Calculated properties

monoclinic ZrO$_2$ (space group P2$_1$/c), Ga$_{Zr}$ defect, charge +2, spin 3/2, about C1 symmetry, nucleus: O with 3 Zr at 2.06 to 2.14 Å, 4.72 Å from the atom with the most spin / PBEsol on HSE06 geometries (remark: a lower, rearranged state exists) / isotropic hyperfine parameter a for ¹⁷O: -2.11 MHz / ¹⁷O anisotropic HFCC A$_{aniso}$ (A∥ = A$_{iso}$ + 2A_aniso): -4.58 MHz / C$_Q$(¹⁷O): -0.93 MHz / atomic spin population (Voronoi partitioning): 0.092 electrons
β-Si3N4(0001) with 6.0 NH2 and 6.0 NH per nm², reaction N-H* + ScCp3 → N-Sc(C5H5)2* + CpH (first ligand exchange), 1.50 nm² cell / RPBE//r2SCAN+rVV10 (remark: r2SCAN+rVV10 missed its lab check on barriers) / activation energy E$_a$ measured from the adsorbed state: 1.59 eV / transition state energy E$_{TS}$ referenced to the non-interacting reactants: 2.55 eV / reverse barrier from the adsorbed products: 1.56 eV / maximum rise in energy from any state to a later one on the full reaction and desorption profile: 2.55 eV
4H-SiC, nearest-neighbor B$_{Si}$–Cl$_{C}$ pair, 4H polytype, charge -1, spin 1/2, on the hexagonal site of C and the quasi-cubic site of Si, about C1 symmetry, nucleus: Si with 3 C at 1.83 to 1.84 Å and 1 Cl at 2.44 Å, with the most spin / DD-PBE0 on HSE06 geometries / atomic spin population (Voronoi partitioning): 0.293 electrons
gas-phase dissociation PMe2(SiMe3) → PMe(SiMe3) + CH3 / B2GP-PLYP-D3(BJ)//ωB97X-D3(BJ) (remark: not checked against measurements) / bond dissociation energy D_0: 2.96 eV